DFT results

Formula  Space group  Case  Functional  Remark  Result
cubic Co₂AlSi  Fm-3m  point defect Ga_Si, 1 in 8  optPBE-vdW  -  density of states within about 0.4 eV of the Fermi level 0.482 states/eV per atom; spin polarisation near the Fermi level 22.36 %; net spin moment of the cell 8.256 μB; largest spin moment on one atom 0.555 μB
trigonal Pt₂Ge  P31m  -  BEEF-vdW  -  density of states within about 0.4 eV of the Fermi level 0.236 states/eV per atom
V2CoNiSi2  R-3m  neutral Ni vacancy, 24-atom cell  DFT (PBEsol)  -  density of states within about 0.4 eV of the Fermi level 0.887 states/eV per atom; net spin moment of the cell 0.000 μB; largest spin moment on one atom 0.000 μB
tetragonal ordered Ta₀.₇₅Nb₀.₂₅Sn₂  P422  -  r2SCAN+rVV10  -  density of states within about 0.4 eV of the Fermi level 0.517 states/eV per atom; energy of mixing from TaSn2 and NbSn2 in the I4/mcm structure -0.919 meV/atom
cubic CrCo₂In  Fm-3m  point defect Sn_In, 1 in 8  hybrid DFT (HSE06)  -  density of states within about 0.4 eV of the Fermi level 0.503 states/eV per atom; spin polarisation near the Fermi level -4.51 %; net spin moment of the cell 52.73 μB; largest spin moment on one atom 3.217 μB
tetragonal SrPt₂GaGe  P4/nmm  -  r2SCAN+SOC  -  density of states within about 0.4 eV of the Fermi level 0.521 states/eV per atom
tetragonal Nb₃Si₂  P4/mbm  point defect Rh_Si, 1 in 12  MN15-L  -  density of states within about 0.4 eV of the Fermi level 0.501 states/eV per atom
BaAgSn6  P4/mmm  -  DFT (r2SCAN)  -  density of states within about 0.4 eV of the Fermi level 0.391 states/eV per atom
Li2ReO3  R-3c  Cr substituting for Re, 1 in 8  DFT (r2SCAN)  -  density of states within about 0.4 eV of the Fermi level 0.166 states/eV per atom; spin polarisation near the Fermi level 75.14 %; net spin moment of the cell 22.99 μB
tetragonal MgNi₂In  P4/mmm  neutral point defect Mg_Ni, 32-atom cell  hybrid DFT (HSE06)  -  density of states within about 0.4 eV of the Fermi level 0.361 states/eV per atom
Pu2Ni2Sn  P4/mbm  Co substituting for Ni, 12.5% Co  DFT (r2SCAN)  not the ground state; doubtful  density of states within about 0.4 eV of the Fermi level 1.320 states/eV per atom; spin polarisation near the Fermi level 64.33 %; largest spin moment on one atom 5.054 μB
Sr4Cu2O4BrClI2  Amm2  -  DFT (PBEsol)  -  density of states within about 0.4 eV of the Fermi level 0.178 states/eV per atom; energy of mixing from Sr2CuO2ClI and Sr2CuO2BrI in the I4mm structure 1.194 meV/atom
rock-salt copper(II) oxide  -  -  PBEsol+D3  -  density of states within about 0.4 eV of the Fermi level 0.725 states/eV per atom
tetragonal Fe₃Co₄Ni₅  P-4m2  neutral point defect V_Fe (next to 6 Co and 6 Ni), 48-atom cell  DFT (PBEsol)  -  density of states within about 0.4 eV of the Fermi level 0.971 states/eV per atom; spin polarisation near the Fermi level -44.13 %; net spin moment of the cell 67.06 μB; largest spin moment on one atom 2.732 μB
Ti3Co2  P4/mmm  Fe substituting for Co (13-fold site), 1 in 16  DFT (PBEsol)  -  density of states within about 0.4 eV of the Fermi level 1.089 states/eV per atom; spin polarisation near the Fermi level 10.33 %; largest spin moment on one atom 0.866 μB
orthorhombic SrCuO₂  Cmcm  point defect W_Cu, 1 in 8  AM05  -  density of states within about 0.4 eV of the Fermi level 0.219 states/eV per atom
Ga3Bi  P4mm  -  hybrid DFT (HSE06)  doubtful  density of states within about 0.4 eV of the Fermi level 0.410 states/eV per atom
TiSi2  P3212  Mo substituting for Si, 1 in 18  rMS-RPBEl  -  density of states within about 0.4 eV of the Fermi level 0.463 states/eV per atom
tetragonal Sr₂RuNiSi₂  P-4m2  -  hybrid DFT (HSE06)  -  density of states within about 0.4 eV of the Fermi level 0.409 states/eV per atom
triclinic ZrReSe₄  P-1  neutral point defect Seᵢ, 36-atom cell  vdW-DF3-opt1  -  density of states within about 0.4 eV of the Fermi level 0.423 states/eV per atom
hexagonal TiCo₆Si₆  P6/mmm  -  DFT (PBEsol)  -  density of states within about 0.4 eV of the Fermi level 0.668 states/eV per atom; spin polarisation near the Fermi level -1.44 %; shear modulus (Hill average) 143.9 GPa; Young's modulus (Hill average) 355.5 GPa; elastic constant C11 396.4 GPa; elastic constant C12 103.2 GPa
tetragonal LaCoIrGe₂  I-4m2  neutral point defect Geᵢ, 25-atom cell  DFT (PBEsol)  -  density of states within about 0.4 eV of the Fermi level 0.573 states/eV per atom
cubic Cu₃ZnTe₄  P-43m  neutral point defect Oᵢ, 32-atom cell  r2SCAN+D4  -  density of states within about 0.4 eV of the Fermi level 0.517 states/eV per atom
γ-CuTi-type TiAg  -  substitutional vanadium impurity at the titanium site, 1 in 16  AM05  -  density of states within about 0.4 eV of the Fermi level 0.656 states/eV per atom
hexagonal SrCo₃Ge₂  P6/mmm  point defect Al_Ge, 1 in 12  DFT (LDA)  -  density of states within about 0.4 eV of the Fermi level 1.098 states/eV per atom
L12 TiIr3  Pm-3m  Ta substituting for Ti, 1 in 8  r2SCAN+SOC  -  density of states within about 0.4 eV of the Fermi level 0.647 states/eV per atom
rhombohedral Y₂Rh₃Au  R-3m  -  DFT (r2SCAN)  -  density of states within about 0.4 eV of the Fermi level 0.740 states/eV per atom
Zr3Co4Ge2Si2  Immm  neutral Si vacancy, 33-atom cell  DFT (PBEsol)  -  density of states within about 0.4 eV of the Fermi level 0.739 states/eV per atom
Ba3MgO  Pm-3m  S substituting for O, 1 in 8  HSEsol  -  density of states within about 0.4 eV of the Fermi level 0.786 states/eV per atom
Zr5Sn3Si  P63/mcm  Sb substituting for Sn, 1 in 12  r2SCAN+SOC  -  density of states within about 0.4 eV of the Fermi level 0.524 states/eV per atom
Ba2Mg17  R-3m  neutral Mg vacancy (12-fold site), 38-atom cell  r2SCAN+SOC  -  density of states within about 0.4 eV of the Fermi level 0.501 states/eV per atom
rhombohedral TaIr₃  R-3m  -  DFT (r2SCAN)  -  density of states within about 0.4 eV of the Fermi level 0.375 states/eV per atom